PBE predicts that YInN2 [P4/mmm] has a total density of states (TDOS) at EF of 0.027 states/eV per atom.
r²SCAN predicts that beta-BaZn2As2 [I4/mmm] has a total density of states (TDOS) at EF of 0.012 states/eV per atom.
PBE gives VWO5 [I4mm] a total density of states (TDOS) at EF of 0.327 states/eV per atom and a DOS spin polarization near EF of 7.27 %.
PBE predicts that Ag2Ga [P-62m] (at 1.5 GPa) (remark: doubtful) has a total density of states (TDOS) at EF of 0.344 states/eV per atom.
LDA predicts that PdNiSi2 [Pmn21] has a total density of states (TDOS) at EF of 0.296 states/eV per atom.
SCAN gives Sn [Fm-3m] a total density of states (TDOS) at EF of 0.512 states/eV per atom, an average Fermi velocity of 15.60 10⁵ m/s, an elastic stiffness c11 of 32.94 GPa, an elastic stiffness c12 of 47.65 GPa and an elastic stiffness c44 of 7.49 GPa.
r²SCAN gives Pr2NiTiO6 [Fm-3m] (at 12 GPa) a total density of states (TDOS) at EF of 1.794 states/eV per atom, a DOS spin polarization near EF of 100 % and a largest local magnetic moment (spin contribution) of 2.037 μB.
LDA gives WAsI [P-6m2] (at 1 GPa) a total density of states (TDOS) at EF of 0.763 states/eV per atom.